Relaxed structures from a DFT study of Al on C's site next to interstitial H in C (Fd-3m)

They can include metastable forms and reference structures, such as a clean host or a free molecule. Learned potentials proposed many of the starting structures, and made any amorphous part.

A periodic cell (AlC215H, charge -1, net moment 1 μB), relaxed in HSE06:
217
Lattice="0 0 10.6793 0 -10.6793 0 10.6793 0 0" pbc="T T T"
C 0.443 -10.24 0.436
C 4.008 -10.237 0.44
C 7.558 -10.241 0.44
C 2.219 -8.489 0.409
C 5.78 -8.46 0.438
C 9.331 -8.478 0.431
C 0.419 -6.74 0.39
C 4.028 -6.669 0.415
C 7.545 -6.687 0.434
C 5.786 -4.894 0.44
C 9.31 -4.93 0.41
C 0.453 -3.073 0.421
C 4.008 -3.108 0.448
C 7.569 -3.119 0.445
C 2.231 -1.322 0.441
C 5.786 -1.337 0.443
C 9.341 -1.329 0.441
C 2.217 -4.886 0.453
C 10.044 -6.005 1.144
C 3.119 -9.353 1.326
C 6.662 -9.357 1.33
C 10.227 -9.355 1.328
C 1.343 -7.614 1.286
C 4.9 -7.567 1.327
C 8.41 -7.61 1.328
C 3.142 -5.8 1.3
C 6.671 -5.787 1.33
C 4.897 -4.002 1.335
C 8.458 -4.012 1.338
C 1.369 -3.883 1.318
C 3.141 -2.191 1.339
C 6.677 -2.226 1.334
C 10.231 -2.204 1.331
C 1.336 -0.439 1.332
C 4.902 -0.441 1.333
C 8.448 -0.445 1.331
H 0.05 -5.389 1.83
C 2.338 -6.804 2.074
C 2.227 -10.232 2.222
C 5.786 -10.24 2.223
C 9.336 -10.24 2.222
C 0.438 -8.469 2.218
C 4.028 -8.477 2.224
C 7.537 -8.48 2.219
C 5.783 -6.675 2.221
C 9.289 -6.74 2.198
C 4.011 -4.89 2.227
C 7.565 -4.897 2.221
C 2.27 -3.05 2.229
C 5.791 -3.11 2.225
C 9.321 -3.073 2.233
C 0.447 -1.32 2.227
C 4.023 -1.315 2.225
C 7.556 -1.326 2.226
C 0.541 -4.481 2.321
C 4.906 -9.353 3.11
C 8.431 -9.365 3.115
C 1.332 -9.346 3.112
C 3.139 -7.592 3.087
C 6.669 -7.568 3.111
C 10.185 -7.614 3.123
C 4.897 -5.78 3.114
C 8.457 -5.788 3.099
C 3.161 -3.955 3.141
C 6.678 -4.003 3.114
C 10.218 -3.883 3.149
C 1.348 -2.188 3.128
C 4.917 -2.203 3.119
C 8.438 -2.202 3.113
C 3.123 -0.433 3.117
C 6.672 -0.443 3.114
C 10.231 -0.439 3.116
Al 1.374 -5.784 3.154
C 0.442 -10.232 4.007
C 4.009 -10.228 4.005
C 7.554 -10.241 4.005
C 2.219 -8.455 3.999
C 5.783 -8.454 4.003
C 9.309 -8.489 3.999
C 4.009 -6.666 4.003
C 7.563 -6.675 4
C 5.789 -4.89 4.006
C 9.352 -4.886 3.996
C 0.449 -3.05 4.05
C 4.042 -3.078 4.007
C 7.564 -3.108 4.004
C 2.234 -1.313 4.014
C 5.794 -1.324 4.006
C 9.341 -1.322 4.011
C 0.294 -6.804 4.118
C 2.383 -4.743 4.163
C 10.225 -9.353 4.898
C 3.113 -9.338 4.893
C 6.67 -9.344 4.894
C 1.307 -7.592 4.919
C 4.893 -7.56 4.892
C 8.442 -7.569 4.895
C 3.161 -5.751 4.941
C 6.676 -5.782 4.892
C 10.199 -5.8 4.922
C 1.361 -3.955 4.941
C 4.911 -3.994 4.904
C 8.457 -4.001 4.891
C 3.124 -2.206 4.904
C 6.678 -2.22 4.897
C 10.238 -2.191 4.921
C 1.337 -0.433 4.902
C 4.898 -0.438 4.897
C 8.449 -0.442 4.898
C 2.225 -10.228 5.789
C 5.783 -10.231 5.785
C 9.339 -10.237 5.788
C 0.444 -8.477 5.807
C 7.557 -8.456 5.783
C 4.002 -8.448 5.781
C 2.223 -6.666 5.788
C 5.786 -6.672 5.785
C 9.314 -6.669 5.807
C 0.448 -4.89 5.79
C 4.042 -4.892 5.822
C 7.564 -4.892 5.785
C 2.227 -3.078 5.822
C 5.793 -3.108 5.789
C 9.347 -3.108 5.788
C 0.445 -1.315 5.803
C 4.01 -1.325 5.79
C 7.565 -1.334 5.786
C 1.33 -9.353 6.686
C 4.892 -9.341 6.672
C 8.449 -9.345 6.672
C 3.112 -7.56 6.673
C 6.67 -7.565 6.672
C 10.226 -7.567 6.679
C 1.334 -5.78 6.677
C 4.912 -5.778 6.692
C 8.438 -5.786 6.686
C 3.124 -3.994 6.691
C 6.678 -4.001 6.677
C 10.235 -4.002 6.677
C 1.339 -2.203 6.696
C 4.898 -2.22 6.678
C 8.454 -2.224 6.677
C 3.117 -0.438 6.677
C 6.673 -0.444 6.674
C 10.233 -0.441 6.682
C 0.443 -10.24 7.566
C 4.005 -10.231 7.563
C 7.562 -10.236 7.563
C 2.224 -8.454 7.563
C 5.781 -8.454 7.56
C 9.338 -8.46 7.56
C 0.441 -6.675 7.563
C 4.005 -6.672 7.566
C 7.553 -6.675 7.564
C 2.226 -4.89 7.569
C 5.791 -4.894 7.571
C 9.34 -4.894 7.565
C 0.445 -3.11 7.57
C 4.01 -3.108 7.573
C 7.566 -3.114 7.566
C 2.226 -1.324 7.574
C 5.786 -1.333 7.565
C 9.343 -1.337 7.566
C 10.23 -9.357 8.441
C 3.114 -9.344 8.45
C 1.331 -7.568 8.449
C 4.892 -7.565 8.45
C 8.445 -7.571 8.445
C 6.669 -5.785 8.449
C 6.67 -9.346 8.45
C 3.113 -5.782 8.456
C 10.229 -5.787 8.451
C 1.334 -4.003 8.458
C 4.897 -4.001 8.458
C 8.452 -4.006 8.454
C 3.118 -2.22 8.458
C 6.675 -2.225 8.455
C 10.233 -2.226 8.457
C 1.335 -0.443 8.452
C 4.895 -0.444 8.453
C 8.451 -0.449 8.452
C 2.225 -10.241 9.333
C 5.783 -10.236 9.341
C 9.339 -10.241 9.337
C 0.439 -8.48 9.317
C 4.004 -8.456 9.337
C 7.558 -8.459 9.338
C 2.22 -6.675 9.343
C 5.785 -6.675 9.333
C 9.333 -6.687 9.325
C 0.442 -4.897 9.344
C 4.005 -4.892 9.344
C 7.55 -4.899 9.329
C 2.225 -3.108 9.344
C 5.786 -3.114 9.346
C 9.344 -3.119 9.348
C 0.446 -1.326 9.336
C 4.007 -1.334 9.345
C 7.564 -1.338 9.343
C 1.335 -9.365 10.21
C 8.446 -9.357 10.225
C 4.892 -9.345 10.229
C 3.115 -7.569 10.222
C 6.665 -7.571 10.225
C 10.227 -7.61 10.189
C 1.319 -5.788 10.237
C 4.906 -5.786 10.218
C 8.422 -5.79 10.201
C 3.111 -4.001 10.236
C 6.675 -4.006 10.232
C 10.238 -4.012 10.238
C 1.334 -2.202 10.218
C 4.897 -2.224 10.234
C 8.455 -2.228 10.235
C 3.118 -0.442 10.229
C 6.672 -0.449 10.231
C 10.231 -0.445 10.228

A periodic cell (AlC215H, charge -1, net moment 1 μB), relaxed in HSE06:
217
Lattice="0 0 10.6793 0 -10.6793 0 10.6793 0 0" pbc="T T T"
C 0.444 -10.237 0.442
C 4.01 -10.242 0.443
C 7.564 -10.234 0.445
C 2.228 -8.494 0.416
C 5.792 -8.46 0.443
C 9.343 -8.454 0.447
C 0.446 -6.672 0.444
C 4.044 -6.678 0.416
C 7.56 -6.675 0.442
C 2.222 -4.896 0.444
C 5.788 -4.893 0.442
C 9.304 -4.89 0.416
C 0.441 -3.074 0.416
C 4.005 -3.114 0.447
C 7.556 -3.108 0.443
C 2.225 -1.33 0.442
C 5.784 -1.334 0.445
C 9.338 -1.326 0.443
C 3.126 -9.361 1.331
C 6.677 -9.348 1.335
C 10.233 -9.348 1.337
C 1.366 -7.629 1.301
C 4.912 -7.575 1.331
C 8.45 -7.564 1.337
C 3.18 -5.816 1.301
C 6.674 -5.784 1.335
C 10.168 -5.752 1.301
C 4.898 -4.003 1.337
C 8.436 -3.992 1.331
C 1.303 -3.939 1.301
C 3.115 -2.22 1.337
C 6.671 -2.22 1.335
C 10.222 -2.206 1.331
C 1.334 -0.444 1.335
C 4.899 -0.447 1.335
C 8.449 -0.441 1.335
H 1.334 -5.784 1.54
C 2.375 -6.825 2.103
C 0.294 -4.743 2.103
C 2.228 -10.239 2.225
C 5.793 -10.243 2.227
C 9.339 -10.236 2.226
C 0.448 -8.468 2.228
C 4.041 -8.491 2.23
C 7.561 -8.458 2.226
C 5.79 -6.678 2.225
C 9.329 -6.671 2.228
C 4.019 -4.897 2.228
C 7.558 -4.89 2.225
C 2.221 -3.099 2.228
C 5.787 -3.109 2.226
C 9.307 -3.077 2.23
C 0.441 -1.329 2.225
C 4.009 -1.331 2.226
C 7.555 -1.325 2.227
C 1.336 -9.351 3.118
C 4.914 -9.363 3.114
C 8.438 -9.359 3.119
C 3.164 -7.614 3.105
C 6.675 -7.566 3.117
C 10.198 -7.599 3.135
Al 1.334 -5.784 3.142
C 4.901 -5.786 3.118
C 8.447 -5.782 3.118
C 3.15 -3.969 3.135
C 6.673 -4.001 3.117
C 10.184 -3.954 3.105
C 1.333 -2.217 3.118
C 4.91 -2.209 3.119
C 8.434 -2.204 3.114
C 3.117 -0.445 3.117
C 6.674 -0.444 3.117
C 10.231 -0.443 3.117
C 0.443 -10.237 4.009
C 4.009 -10.238 4.008
C 7.557 -10.24 4.007
C 2.227 -8.465 4.008
C 5.789 -8.459 4.008
C 9.315 -8.483 4.003
C 4.016 -6.677 4.008
C 7.56 -6.675 4.009
C 5.788 -4.893 4.009
C 9.332 -4.891 4.008
C 0.442 -3.103 4.008
C 4.033 -3.085 4.003
C 7.559 -3.109 4.008
C 2.226 -1.33 4.009
C 5.791 -1.327 4.007
C 9.339 -1.33 4.008
C 0.305 -6.813 4.141
C 2.364 -4.754 4.141
C 10.229 -9.354 4.902
C 3.115 -9.348 4.898
C 6.674 -9.346 4.899
C 1.314 -7.6 4.931
C 4.899 -7.565 4.898
C 8.443 -7.569 4.902
C 3.151 -5.763 4.931
C 6.674 -5.784 4.9
C 10.197 -5.805 4.931
C 1.355 -3.967 4.931
C 4.905 -3.999 4.902
C 8.449 -4.003 4.898
C 3.12 -2.214 4.902
C 6.675 -2.221 4.899
C 10.233 -2.22 4.898
C 1.334 -0.444 4.9
C 4.897 -0.444 4.899
C 8.451 -0.445 4.899
C 2.225 -10.237 5.791
C 5.784 -10.234 5.788
C 9.341 -10.238 5.789
C 0.447 -8.483 5.815
C 4.004 -8.454 5.786
C 7.56 -8.457 5.789
C 2.224 -6.673 5.792
C 5.788 -6.675 5.791
C 9.315 -6.671 5.815
C 0.445 -4.895 5.792
C 4.034 -4.897 5.815
C 7.56 -4.893 5.791
C 2.221 -3.085 5.815
C 5.788 -3.111 5.789
C 9.344 -3.114 5.786
C 0.444 -1.33 5.791
C 4.007 -1.33 5.789
C 7.564 -1.334 5.788
C 1.332 -9.359 6.692
C 4.894 -9.344 6.676
C 8.453 -9.345 6.678
C 3.114 -7.564 6.678
C 6.673 -7.566 6.679
C 10.229 -7.569 6.687
C 1.334 -5.784 6.68
C 4.91 -5.781 6.692
C 8.438 -5.786 6.692
C 3.119 -3.999 6.687
C 6.675 -4.002 6.679
C 10.234 -4.004 6.678
C 1.337 -2.209 6.692
C 4.895 -2.223 6.678
C 8.454 -2.224 6.676
C 3.116 -0.444 6.679
C 6.674 -0.444 6.677
C 10.232 -0.445 6.679
C 0.444 -10.24 7.573
C 4.006 -10.234 7.566
C 7.564 -10.234 7.567
C 2.225 -8.458 7.569
C 5.784 -8.455 7.566
C 9.341 -8.456 7.571
C 0.443 -6.675 7.569
C 4.008 -6.674 7.569
C 7.557 -6.674 7.573
C 2.226 -4.892 7.569
C 5.791 -4.894 7.573
C 9.34 -4.893 7.569
C 0.444 -3.11 7.569
C 4.007 -3.111 7.571
C 7.564 -3.113 7.566
C 2.224 -1.328 7.573
C 5.785 -1.334 7.567
C 9.343 -1.334 7.566
C 3.117 -9.347 8.454
C 6.674 -9.345 8.456
C 10.232 -9.346 8.457
C 1.335 -7.566 8.456
C 4.897 -7.566 8.454
C 8.451 -7.565 8.457
C 3.117 -5.784 8.456
C 6.674 -5.784 8.455
C 10.231 -5.784 8.456
C 1.334 -4.002 8.456
C 4.897 -4.003 8.457
C 8.451 -4.002 8.454
C 3.116 -2.221 8.457
C 6.674 -2.223 8.456
C 10.231 -2.221 8.454
C 1.334 -0.444 8.455
C 4.895 -0.445 8.456
C 8.453 -0.444 8.456
C 2.225 -10.242 9.338
C 5.785 -10.235 9.345
C 9.343 -10.233 9.346
C 0.444 -8.458 9.343
C 4.009 -8.458 9.341
C 7.565 -8.455 9.346
C 2.227 -6.676 9.342
C 5.792 -6.674 9.338
C 9.339 -6.674 9.343
C 0.442 -4.891 9.342
C 4.009 -4.893 9.343
C 7.556 -4.894 9.338
C 2.225 -3.109 9.343
C 5.783 -3.113 9.346
C 9.339 -3.11 9.341
C 0.444 -1.326 9.338
C 4.005 -1.335 9.346
C 7.563 -1.333 9.345
C 1.338 -9.362 10.219
C 4.897 -9.347 10.234
C 8.454 -9.344 10.237
C 3.123 -7.572 10.225
C 6.676 -7.567 10.233
C 10.229 -7.568 10.232
C 1.334 -5.784 10.225
C 4.913 -5.788 10.219
C 8.435 -5.78 10.219
C 3.119 -3.999 10.232
C 6.672 -4.001 10.233
C 10.225 -3.995 10.225
C 1.331 -2.205 10.219
C 4.895 -2.224 10.237
C 8.451 -2.221 10.234
C 3.117 -0.446 10.233
C 6.674 -0.444 10.235
C 10.231 -0.442 10.233

A periodic cell (AlC215H), relaxed in HSE06:
217
Lattice="0 0 10.6793 0 -10.6793 0 10.6793 0 0" pbc="T T T"
C 0.438 -10.235 0.438
C 4.003 -10.234 0.439
C 7.559 -10.234 0.441
C 2.215 -8.478 0.414
C 5.782 -8.455 0.439
C 9.336 -8.455 0.44
C 0.43 -6.678 0.417
C 4.026 -6.667 0.414
C 7.552 -6.674 0.436
C 2.226 -4.882 0.417
C 5.783 -4.89 0.438
C 9.301 -4.892 0.402
C 0.439 -3.074 0.402
C 4.002 -3.109 0.44
C 7.558 -3.109 0.44
C 2.222 -1.325 0.436
C 5.781 -1.332 0.441
C 9.336 -1.331 0.44
C 3.113 -9.35 1.326
C 6.669 -9.345 1.329
C 10.226 -9.347 1.331
C 1.34 -7.598 1.294
C 4.898 -7.565 1.326
C 8.441 -7.566 1.328
C 3.146 -5.792 1.294
C 6.669 -5.782 1.329
C 10.164 -5.772 1.263
C 4.894 -3.999 1.331
C 8.442 -4.003 1.325
C 1.32 -3.937 1.263
C 3.113 -2.214 1.328
C 6.672 -2.221 1.33
C 10.23 -2.215 1.325
C 1.33 -0.441 1.329
C 4.893 -0.442 1.329
C 8.448 -0.445 1.33
H 1.115 -5.568 1.973
C 2.335 -6.787 2.086
C 0.345 -4.798 2.052
C 2.221 -10.234 2.22
C 5.787 -10.24 2.221
C 9.334 -10.238 2.221
C 0.434 -8.461 2.222
C 4.025 -8.477 2.221
C 7.553 -8.458 2.221
C 5.782 -6.673 2.22
C 9.323 -6.676 2.218
C 4.009 -4.886 2.222
C 7.557 -4.892 2.22
C 2.223 -3.096 2.218
C 5.786 -3.107 2.221
C 9.34 -3.113 2.22
C 0.44 -1.33 2.22
C 4.006 -1.326 2.221
C 7.562 -1.335 2.221
C 4.903 -9.355 3.11
C 8.428 -9.363 3.114
C 1.326 -9.347 3.111
C 3.142 -7.595 3.092
C 6.667 -7.565 3.111
C 10.175 -7.609 3.126
C 4.895 -5.778 3.111
C 8.443 -5.786 3.112
C 6.672 -4.001 3.111
C 10.238 -4.011 3.119
C 3.156 -3.948 3.126
C 1.334 -2.216 3.112
C 4.911 -2.201 3.114
C 8.452 -2.225 3.111
C 3.112 -0.44 3.111
C 6.674 -0.447 3.112
C 10.228 -0.445 3.111
Al 1.436 -5.888 3.354
C 0.436 -10.237 4.004
C 4.003 -10.233 4.002
C 7.551 -10.243 4.001
C 2.213 -8.462 4.002
C 5.781 -8.455 4.002
C 9.298 -8.49 3.998
C 4.01 -6.666 4.002
C 7.554 -6.676 4.004
C 5.785 -4.888 4.004
C 9.336 -4.908 4.01
C 0.456 -3.108 4.01
C 4.038 -3.071 3.998
C 7.563 -3.113 4.002
C 2.224 -1.326 4.004
C 5.791 -1.324 4.001
C 9.341 -1.335 4.002
C 0.245 -6.834 4.155
C 2.382 -4.697 4.155
C 10.219 -9.357 4.897
C 3.109 -9.343 4.893
C 6.666 -9.346 4.894
C 1.295 -7.609 4.938
C 4.891 -7.561 4.893
C 8.432 -7.572 4.9
C 6.669 -5.782 4.894
C 10.174 -5.811 4.946
C 3.157 -5.747 4.938
C 4.905 -3.992 4.897
C 8.451 -4.005 4.893
C 1.359 -3.947 4.946
C 3.119 -2.205 4.9
C 6.675 -2.22 4.893
C 10.232 -2.223 4.893
C 1.33 -0.442 4.894
C 4.894 -0.439 4.894
C 8.447 -0.448 4.893
C 2.219 -10.234 5.786
C 5.779 -10.231 5.783
C 9.334 -10.24 5.784
C 0.434 -8.488 5.818
C 7.551 -8.458 5.786
C 3.998 -8.45 5.781
C 2.215 -6.667 5.794
C 5.782 -6.671 5.786
C 9.298 -6.675 5.824
C 0.44 -4.892 5.796
C 4.036 -4.887 5.818
C 7.557 -4.894 5.786
C 2.223 -3.071 5.824
C 5.788 -3.107 5.784
C 9.341 -3.114 5.782
C 0.441 -1.33 5.786
C 4.005 -1.324 5.786
C 7.561 -1.334 5.782
C 1.325 -9.359 6.689
C 4.888 -9.341 6.672
C 8.445 -9.346 6.673
C 3.109 -7.561 6.674
C 6.665 -7.565 6.675
C 10.218 -7.571 6.688
C 1.328 -5.78 6.681
C 4.907 -5.777 6.689
C 8.428 -5.786 6.693
C 3.119 -3.991 6.688
C 6.672 -3.999 6.674
C 10.228 -4.001 6.676
C 1.334 -2.2 6.693
C 4.894 -2.218 6.673
C 8.45 -2.223 6.671
C 3.112 -0.438 6.675
C 6.67 -0.442 6.672
C 10.227 -0.445 6.674
C 0.439 -10.24 7.569
C 4 -10.229 7.562
C 7.557 -10.233 7.562
C 2.218 -8.455 7.564
C 5.777 -8.453 7.562
C 9.332 -8.459 7.568
C 0.435 -6.675 7.566
C 4.003 -6.671 7.564
C 7.547 -6.673 7.571
C 2.223 -4.888 7.566
C 5.788 -4.891 7.569
C 9.333 -4.892 7.565
C 0.44 -3.106 7.565
C 4.006 -3.105 7.568
C 7.56 -3.111 7.56
C 2.221 -1.32 7.571
C 5.781 -1.33 7.562
C 9.338 -1.333 7.56
C 10.224 -5.782 8.45
C 1.33 -3.997 8.45
C 8.445 -4 8.449
C 10.227 -2.218 8.449
C 3.111 -9.342 8.45
C 6.668 -9.343 8.451
C 10.225 -9.347 8.453
C 1.328 -7.564 8.451
C 4.89 -7.563 8.45
C 8.442 -7.566 8.453
C 3.112 -5.78 8.451
C 6.667 -5.782 8.453
C 4.895 -3.998 8.453
C 3.114 -2.215 8.453
C 6.67 -2.221 8.451
C 1.33 -0.439 8.453
C 4.891 -0.441 8.451
C 8.448 -0.443 8.451
C 2.219 -10.235 9.335
C 5.78 -10.232 9.341
C 9.337 -10.234 9.342
C 0.437 -8.458 9.336
C 4.001 -8.453 9.337
C 7.557 -8.454 9.342
C 2.221 -6.673 9.336
C 5.783 -6.671 9.335
C 9.331 -6.675 9.335
C 0.436 -4.888 9.333
C 4.006 -4.889 9.336
C 7.55 -4.892 9.333
C 2.222 -3.104 9.335
C 5.781 -3.11 9.342
C 9.334 -3.107 9.334
C 0.44 -1.323 9.333
C 4.002 -1.33 9.342
C 7.559 -1.332 9.341
C 1.33 -9.356 10.217
C 4.89 -9.342 10.229
C 8.447 -9.344 10.231
C 3.113 -7.565 10.221
C 6.667 -7.565 10.228
C 10.223 -7.568 10.221
C 1.328 -5.78 10.217
C 4.903 -5.783 10.217
C 8.429 -5.782 10.211
C 3.116 -3.996 10.221
C 6.669 -4 10.23
C 10.221 -3.994 10.213
C 1.33 -2.202 10.211
C 4.892 -2.22 10.231
C 8.448 -2.221 10.229
C 3.112 -0.44 10.228
C 6.669 -0.442 10.23
C 10.227 -0.442 10.23

A periodic cell (AlC215H, charge -2), relaxed in HSE06:
217
Lattice="0 0 10.6793 0 -10.6793 0 10.6793 0 0" pbc="T T T"
C 0.444 -10.241 0.436
C 4.01 -10.238 0.44
C 7.558 -10.243 0.44
C 2.218 -8.49 0.41
C 5.78 -8.462 0.438
C 9.332 -8.482 0.431
C 0.407 -6.745 0.392
C 4.026 -6.669 0.416
C 7.546 -6.691 0.435
C 9.313 -4.954 0.412
C 5.788 -4.897 0.441
C 0.459 -3.071 0.422
C 4.011 -3.108 0.449
C 7.574 -3.125 0.447
C 2.235 -1.321 0.441
C 5.789 -1.339 0.444
C 9.344 -1.331 0.443
C 2.214 -4.883 0.457
C 10.009 -6.061 1.108
C 3.119 -9.354 1.325
C 6.659 -9.362 1.331
C 10.228 -9.358 1.327
C 1.344 -7.614 1.285
C 4.899 -7.568 1.327
C 8.407 -7.617 1.334
C 3.139 -5.8 1.302
C 6.673 -5.79 1.33
C 4.899 -4.004 1.336
C 8.468 -4.018 1.341
C 1.376 -3.864 1.331
C 3.15 -2.186 1.34
C 6.68 -2.229 1.334
C 10.234 -2.205 1.333
C 1.339 -0.439 1.332
C 4.905 -0.441 1.334
C 8.45 -0.447 1.331
H 10.675 -5.245 1.774
C 2.336 -6.804 2.078
C 2.229 -10.232 2.222
C 5.786 -10.242 2.222
C 9.337 -10.241 2.222
C 0.439 -8.47 2.218
C 4.027 -8.477 2.224
C 7.531 -8.489 2.218
C 5.785 -6.676 2.221
C 9.293 -6.745 2.186
C 4.011 -4.891 2.227
C 7.571 -4.9 2.222
C 5.793 -3.113 2.225
C 9.323 -3.071 2.237
C 2.278 -3.043 2.225
C 0.45 -1.319 2.228
C 4.028 -1.313 2.224
C 7.557 -1.327 2.226
C 0.534 -4.448 2.312
C 4.906 -9.354 3.11
C 8.43 -9.368 3.114
C 1.333 -9.346 3.111
C 3.137 -7.589 3.087
C 6.67 -7.571 3.109
C 10.186 -7.614 3.122
Al 1.33 -5.761 3.109
C 4.898 -5.782 3.113
C 8.465 -5.79 3.096
C 3.158 -3.96 3.14
C 6.681 -4.006 3.113
C 1.352 -2.185 3.13
C 4.918 -2.206 3.119
C 8.439 -2.201 3.114
C 3.125 -0.432 3.117
C 6.672 -0.444 3.114
C 10.233 -0.439 3.117
C 10.232 -3.864 3.155
C 0.444 -10.232 4.007
C 4.01 -10.228 4.005
C 7.554 -10.243 4.005
C 2.22 -8.454 3.998
C 5.784 -8.454 4.003
C 9.311 -8.49 3.997
C 4.008 -6.667 4.002
C 7.567 -6.676 3.997
C 5.791 -4.892 4.005
C 9.358 -4.883 3.993
C 4.041 -3.082 4.006
C 7.567 -3.109 4.004
C 2.236 -1.312 4.014
C 5.795 -1.327 4.006
C 9.342 -1.322 4.013
C 0.3 -6.804 4.114
C 0.446 -3.043 4.056
C 2.375 -4.761 4.153
C 10.226 -9.354 4.898
C 3.114 -9.338 4.892
C 6.671 -9.345 4.893
C 1.308 -7.589 4.915
C 4.894 -7.56 4.891
C 8.443 -7.57 4.893
C 3.159 -5.753 4.938
C 6.679 -5.784 4.891
C 10.203 -5.8 4.917
C 1.361 -3.96 4.937
C 4.912 -3.997 4.903
C 8.461 -4.002 4.89
C 3.125 -2.208 4.903
C 6.68 -2.222 4.897
C 10.241 -2.186 4.928
C 1.338 -0.432 4.903
C 4.899 -0.44 4.896
C 8.45 -0.443 4.898
C 2.227 -10.228 5.788
C 5.784 -10.232 5.784
C 9.341 -10.238 5.788
C 0.446 -8.477 5.805
C 7.558 -8.457 5.782
C 4.003 -8.448 5.781
C 2.224 -6.667 5.786
C 5.788 -6.673 5.784
C 9.317 -6.669 5.804
C 0.449 -4.891 5.789
C 4.042 -4.895 5.82
C 7.567 -4.893 5.784
C 2.228 -3.082 5.819
C 5.794 -3.11 5.789
C 9.35 -3.108 5.789
C 0.446 -1.313 5.806
C 4.011 -1.327 5.789
C 7.567 -1.335 5.787
C 1.331 -9.354 6.685
C 4.893 -9.342 6.671
C 8.451 -9.347 6.671
C 3.112 -7.56 6.672
C 6.671 -7.567 6.671
C 10.228 -7.568 6.678
C 1.335 -5.782 6.676
C 4.912 -5.78 6.69
C 8.44 -5.788 6.684
C 3.125 -3.997 6.69
C 6.68 -4.003 6.676
C 10.237 -4.004 6.677
C 1.341 -2.206 6.696
C 4.899 -2.222 6.678
C 8.456 -2.226 6.678
C 3.118 -0.44 6.677
C 6.675 -0.446 6.674
C 10.235 -0.441 6.683
C 0.444 -10.242 7.564
C 4.006 -10.232 7.563
C 7.563 -10.238 7.563
C 2.225 -8.454 7.562
C 5.782 -8.455 7.56
C 9.339 -8.462 7.559
C 0.442 -6.676 7.563
C 4.006 -6.673 7.566
C 7.554 -6.677 7.563
C 2.227 -4.892 7.569
C 5.791 -4.896 7.569
C 9.342 -4.897 7.566
C 0.447 -3.113 7.571
C 4.011 -3.11 7.572
C 7.568 -3.116 7.566
C 2.228 -1.327 7.573
C 5.787 -1.335 7.566
C 9.345 -1.339 7.567
C 10.232 -9.362 8.437
C 3.115 -9.345 8.449
C 1.331 -7.571 8.448
C 4.893 -7.567 8.449
C 8.447 -7.572 8.444
C 6.668 -5.787 8.446
C 6.672 -9.348 8.45
C 3.113 -5.784 8.457
C 10.231 -5.79 8.451
C 1.335 -4.006 8.46
C 4.898 -4.003 8.458
C 8.453 -4.009 8.455
C 3.119 -2.222 8.458
C 6.677 -2.228 8.455
C 10.235 -2.229 8.459
C 8.453 -0.452 8.453
C 1.336 -0.444 8.45
C 4.896 -0.446 8.453
C 2.226 -10.243 9.333
C 5.784 -10.238 9.342
C 9.341 -10.243 9.336
C 0.439 -8.489 9.31
C 4.004 -8.457 9.337
C 7.56 -8.461 9.338
C 2.219 -6.676 9.345
C 5.785 -6.677 9.333
C 9.336 -6.691 9.324
C 0.443 -4.9 9.349
C 4.005 -4.893 9.345
C 7.546 -4.903 9.325
C 2.226 -3.109 9.345
C 5.788 -3.116 9.347
C 0.448 -1.327 9.335
C 4.009 -1.335 9.345
C 7.566 -1.342 9.344
C 9.348 -3.125 9.352
C 1.336 -9.368 10.208
C 8.448 -9.36 10.226
C 4.893 -9.347 10.229
C 3.115 -7.57 10.222
C 6.666 -7.572 10.226
C 10.235 -7.617 10.185
C 1.318 -5.79 10.243
C 4.906 -5.788 10.219
C 8.422 -5.791 10.2
C 3.112 -4.002 10.239
C 6.677 -4.009 10.232
C 10.242 -4.018 10.246
C 1.335 -2.201 10.218
C 4.899 -2.226 10.234
C 8.458 -2.232 10.237
C 6.674 -0.452 10.231
C 3.12 -0.443 10.229
C 10.232 -0.447 10.228
